First-principles data

BiAgO2 [R-3m] / optB88-vdW / elastic constant C33: 180.5 GPa / elastic constant C44: 7.88 GPa / Poisson's ratio (Hill average): 0.399
InGaS2 [P-6m2], on the lattice of InGaSe2 / PBE+D3(BJ) / elastic constant C33: 7.22 GPa / elastic constant C44: 6.26 GPa
InSc2AlN4 [P-4m2] / PBEsol / elastic constant C33: 168.5 GPa / elastic constant C44: 65.56 GPa / Poisson's ratio (Hill average): 0.359 / longitudinal speed of sound in a polycrystal: 7.018 km/s / transverse speed of sound in a polycrystal: 3.294 km/s / elastic Debye temperature: 463.4 K
In2AlP2As [P3m1] / PBE / elastic constant C33: 121.8 GPa / elastic constant C44: 28.19 GPa
Zr2HfN3 [P-3m1] / PBEsol / elastic constant C33: 438.2 GPa / elastic constant C44: 204.9 GPa / Poisson's ratio (Hill average): 0.249 / longitudinal speed of sound in a polycrystal: 7.180 km/s / transverse speed of sound in a polycrystal: 4.150 km/s / elastic Debye temperature: 604.7 K
PbCdSe2 [R-3m] / PBEsol / elastic constant C33: 86.62 GPa / elastic constant C44: 30.34 GPa / Poisson's ratio (Hill average): 0.325 / longitudinal speed of sound in a polycrystal: 3.489 km/s / transverse speed of sound in a polycrystal: 1.777 km/s / elastic Debye temperature: 202.0 K
Mg6SSe5 [P3m1] / PBEsol / elastic constant C33: 69.37 GPa / elastic constant C44: 14.08 GPa / Poisson's ratio (Hill average): 0.361 / longitudinal speed of sound in a polycrystal: 4.705 km/s / transverse speed of sound in a polycrystal: 2.191 km/s / elastic Debye temperature: 249.5 K
LiLaIn6 [P4/mmm] / PBEsol / elastic constant C33: 70.95 GPa / elastic constant C44: 29.44 GPa
Na2TaNbO6 [R3] / r2SCAN / elastic constant C33: 220.7 GPa / elastic constant C44: 55.13 GPa
Al3P2As [P3m1] / LDA / elastic constant C33: 165.3 GPa / elastic constant C44: 41.39 GPa
Ga2AlAs3 [I-4m2] / PBE / elastic constant C33: 100.6 GPa / elastic constant C44: 50.90 GPa / Poisson's ratio (Hill average): 0.235 / Vickers hardness (empirical estimate): 6.096 GPa / longitudinal speed of sound in a polycrystal: 5.054 km/s / transverse speed of sound in a polycrystal: 2.973 km/s
Cu2InAlO4 [P-3m1] / PBE / elastic constant C33: 406.8 GPa / elastic constant C44: 26.43 GPa
Ca2TiRuO6 [P4/mmm] / LDA / elastic constant C33: 442.6 GPa / elastic constant C44: 66.78 GPa / Poisson's ratio (Hill average): 0.308 / longitudinal speed of sound in a polycrystal: 8.351 km/s / transverse speed of sound in a polycrystal: 4.399 km/s / elastic Debye temperature: 658.1 K
PbSi2C3 [I-4m2] / LDA / elastic constant C33: 304.6 GPa / elastic constant C44: 172.9 GPa
wurtzite SiGe, hexagonal wurtzite as starting point / GFN1-xTB (tight binding) / elastic constant C33: 150.2 GPa / elastic constant C44: 29.82 GPa / energy relative to the P63mc structure: 9.21 meV/atom
gallium orthophosphate [I-4] / r2SCAN / elastic constant C33: 58.22 GPa / elastic constant C44: 20.23 GPa / Poisson's ratio (Hill average): 0.197 / longitudinal speed of sound in a polycrystal: 4.142 km/s / transverse speed of sound in a polycrystal: 2.546 km/s / elastic Debye temperature: 340.2 K
Sc2GaN3 [P3m1], on the lattice of In2GaN3 / PBEsol / elastic constant C33: 181.6 GPa / elastic constant C44: 49.25 GPa / Poisson's ratio (Hill average): 0.292 / longitudinal speed of sound in a polycrystal: 7.003 km/s / transverse speed of sound in a polycrystal: 3.795 km/s / elastic Debye temperature: 521.8 K
Sc2LaAlO6 [R3] / r2SCAN / elastic constant C33: 255.8 GPa / elastic constant C44: 61.31 GPa / Poisson's ratio (Hill average): 0.314 / longitudinal speed of sound in a polycrystal: 7.385 km/s / transverse speed of sound in a polycrystal: 3.845 km/s / elastic Debye temperature: 559.7 K
Ba2AlTaO6 [P4/mmm] / PBE / elastic constant C33: 211.7 GPa / elastic constant C44: 118.2 GPa / Poisson's ratio (Hill average): 0.226 / longitudinal speed of sound in a polycrystal: 6.363 km/s / transverse speed of sound in a polycrystal: 3.787 km/s / elastic Debye temperature: 528.7 K
GaScO3 [R3] / PBEsol / elastic constant C33: 232.1 GPa / elastic constant C44: 56.28 GPa
Pb2SSe [R-3m] / PBE / elastic constant C33: 74.38 GPa / elastic constant C44: 41.50 GPa / Poisson's ratio (Hill average): 0.259 / longitudinal speed of sound in a polycrystal: 3.392 km/s / transverse speed of sound in a polycrystal: 1.935 km/s / elastic Debye temperature: 209.5 K
epsilon-indium monoselenide / PBE+D3(BJ) / elastic constant C33: 33.20 GPa / elastic constant C44: 10.31 GPa
HgZn3Te4 [P3m1] / r2SCAN / elastic constant C33: 96.08 GPa / elastic constant C44: 17.70 GPa / Poisson's ratio (Hill average): 0.300 / longitudinal speed of sound in a polycrystal: 3.447 km/s / transverse speed of sound in a polycrystal: 1.841 km/s / elastic Debye temperature: 196.9 K
Mg2SnGeO6 [R3] / PBE / elastic constant C33: 285.7 GPa / elastic constant C44: 93.61 GPa / Poisson's ratio (Hill average): 0.261 / longitudinal speed of sound in a polycrystal: 7.494 km/s / transverse speed of sound in a polycrystal: 4.264 km/s / elastic Debye temperature: 640.6 K